gaseous SbH2(SiH3), name: dihydrido(silyl)antimony; ωB97X-D3(BJ); center–ligand internuclear distance R(Sb–H) 1.700 Å; d(Sb–Si) 2.539 Å; H–Sb–H interatomic angle 92 °; H–Sb–Si angle 92 °
gaseous SbHCl2⁻, doublet, anion of: dichlorohydridoantimony; ωB97X-D3(BJ); d(Sb–H) 1.699 Å; center–ligand internuclear distance R(Sb–Cl) 2.603 Å; Cl–Sb–Cl interatomic angle 169 °; smallest Cl–Sb–H bond angle 84 °; largest Cl–Sb–H bond angle 85 °
gaseous SbHMe2⁺, doublet, cation of: hydridodimethylantimony; ωB97X-D3(BJ); center–ligand internuclear distance R(Sb–H) 1.678 Å; center–ligand internuclear distance R(Sb–C) 2.107 Å; C–Sb–C interatomic angle 112 °; C–Sb–H angle 108 °
gaseous SbH2(SH), name: dihydrido(sulfanyl)antimony; ωB97X-D3(BJ); center–ligand internuclear distance R(Sb–H) 1.701 Å; d(Sb–S) 2.404 Å; H–Sb–H interatomic angle 91 °; H–Sb–S angle 95 °
gaseous SbH2F; PBE0-D3(BJ); d(Sb-H), centre to ligand 1.716 Å; d(Sb-F), centre to ligand 1.921 Å; partial charge on the central Sb from IAO population analysis 0.82 e; Bader partial charge on the Sb centre 1.39 e
gaseous SbH2(NCO)⁻, doublet, anion of: dihydrido(isocyanato)antimony; ωB97X-D3(BJ); center–ligand internuclear distance R(Sb–H) 1.704 Å; d(Sb–N) 2.660 Å; H–Sb–H interatomic angle 93 °; H–Sb–N angle 82 °
gaseous SbH2Ph⁺, doublet, cation of: dihydrido(phenyl)antimony; ωB97X-D3(BJ); center–ligand internuclear distance R(Sb–H) 1.678 Å; center–ligand internuclear distance R(Sb–C) 2.052 Å; C–Sb–H angle 109 °; H–Sb–H interatomic angle 107 °
gaseous SbH2(NHMe)⁺, doublet, cation of: dihydrido(methylamido)antimony; ωB97X-D3(BJ); center–ligand internuclear distance R(Sb–H) 1.693 Å; d(Sb–N) 2.087 Å; H–Sb–H interatomic angle 96 °; smallest H–Sb–N bond angle 90 °; largest H–Sb–N bond angle 91 °
gaseous SbH2(SMe)⁺, doublet, cation of: dihydrido(methanethiolato)antimony; ωB97X-D3(BJ); center–ligand internuclear distance R(Sb–H) 1.690 Å; d(Sb–S) 2.418 Å; H–Sb–H interatomic angle 97 °; smallest H–Sb–S bond angle 91 °; largest H–Sb–S bond angle 92 °
gaseous SbH2(OEt)⁺, doublet, cation of: ethoxodihydridoantimony; ωB97X-D3(BJ); center–ligand internuclear distance R(Sb–H) 1.687 Å; d(Sb–O) 1.893 Å; H–Sb–H interatomic angle 108 °; smallest H–Sb–O bond angle 98 °; largest H–Sb–O bond angle 107 °